DFT results

At the r2SCAN level, the (001) face of orthorhombic In4 Pb1 Sr3 in Cmcm (terminated by SrPb over Sr) shows an electron work function of 3.2 eV.

At the r2SCAN level, the (110) face of orthorhombic Co5 Ge3 in Cmmm (terminated by CoGe over Co) shows an electron work function of 4.5 eV.

According to r2SCAN, the (0001) face of rhombohedral germanium triphosphide in R-3m (terminated by Ge over 3 P) has an electron work function of 5.1 eV.

According to r2SCAN, the (100) face of cubic Ir1 Mg1 Nd4 in F-43m (terminated by a half-occupied layer of Mg over Nd) has an electron work function of 3.1 eV.

According to r2SCAN, the (110) face of AuCu3-type YSn3 in Pm-3m (terminated by YSn over 2 Sn) has an electron work function of 3.6 eV.

At the r2SCAN+rVV10 level, the (110) surface of Cu2ZnSnTeSe3 in Cm (ending in Cu over Se) shows an electron work function of 5.3 eV.

At the r2SCAN level, the (110) face of C15 MgCu2 (terminated by MgCu over Cu) shows an electron work function of 3.9 eV.

At the r2SCAN level, the (101) face of tetragonal B2 C1 Nd1 Rh2 in I4/mmm (terminated by Nd over Rh) shows an electron work function of 2.8 eV.

At the r2SCAN level, the (100) surface of Sr2PdCuGa4 in Amm2 (ending in half a plane of Ga over SrPd) shows an electron work function of 3.5 eV.

At the r2SCAN level, the (11-1) surface of Pd4B in C2/c (ending in Pd over Pd, Pd and PdB) shows an electron work function of 4.4 eV.

According to r2SCAN, the (111) surface of B2 IrAl in Pm-3m (ending in half a plane of Ir over Al) has an electron work function of 4.9 eV.

At the r2SCAN+rVV10 level, the (10-11) face of rhombohedral Bi10 Se3 in R-3m (terminated by Se over Bi and Bi) shows an electron work function of 4.2 eV.

At the r2SCAN level, the (01-1) face of triclinic Ga5 Rh3 in P-1 (terminated by a half-occupied layer of Ga over 2 Ga and Rh) shows an electron work function of 4.5 eV.

At the r2SCAN level, the (101) face of tetragonal Co1 Er1 Ga5 in P4/mmm (terminated by a half-occupied layer of Er over Ga) shows an electron work function of 3.7 eV.

At the r2SCAN level, the (101) face of tetragonal Ge2 Mg1 Pt7 in I4/mmm (terminated by Pt over Mg) shows an electron work function of 4.7 eV.

According to r2SCAN, the (103) face of tetragonal zirconium monosulfide in I41md (terminated by Zr over ZrS) has an electron work function of 3.8 eV.